First-principles data

ZnTe [F-43m, No. 216], interstitial Na at the full screw dislocation core, Burgers vector 1/2⟨110⟩, line along ⟨110⟩, lowest-energy core found, one defect per 17.3 Å of dislocation line by r²SCAN (remark: not checked against measurements) -> transition level above the bulk valence band (+2/+1, at the core) 0.27 eV, transition level above the bulk valence band (+1/-1, at the core) 1.09 eV
AlN [P63mc], Sc on Al's site at the threading screw (c-type) dislocation, Burgers vector [0001], line along [0001], lowest core structure found, one defect per 10.0 Å of line by r²SCAN (remark: not checked against measurements) -> transition level above the bulk valence band (0/-1, at the core) 3.00 eV
SiC [F-43m], Sc on Si's site at the C core of the 30° Shockley partial, Burgers vector 1/6⟨112⟩, line along ⟨110⟩, glide plane (111), core structure: glide set, with its core atoms paired along the line, one defect per 12.3 Å of line by r²SCAN (remark: not checked against measurements) -> transition level above the bulk valence band (0/-1, at the core) 0.76 eV, transition level above the bulk valence band (0/-1, in the bulk) 0.31 eV
Si [Fd-3m, No. 227], interstitial F at the perfect 60° dislocation, Burgers vector 1/2⟨110⟩, line along ⟨110⟩, glide plane (111), core structure: glide set, with a 5/7 ring and its core atoms paired along the line, one defect per 15.4 Å of line by r²SCAN (remark: not checked against measurements) -> transition level above the bulk valence band (+1/-1, in the bulk) 0.56 eV